Calculated properties

Q: What does PBEsol ΔSCF on r2SCAN+rVV10 geometries give for an N atom (in C8H24N4Ta; bonded to 2 C and Ta; accepting an H bond from O; one of 4 alike) of reacted Ta(NMe2)5 (split into C8H24N4Ta (on O) and C2H6N (on Si)) on dried amorphous SiO2 surface with strained, exposed Si and a free OH density of 1.4 nm⁻² (coverage 0.69 per nm²) (remark: its lab check passed, but had no case like this; one small patch, and a learned potential made the glass; the surface is metastable, as it has a lower form; other products may be lower)?
A: The N 1s XPS binding energy referred to the vacuum level of the surface before adsorption and calibrated to a single measured peak is 403.62 eV.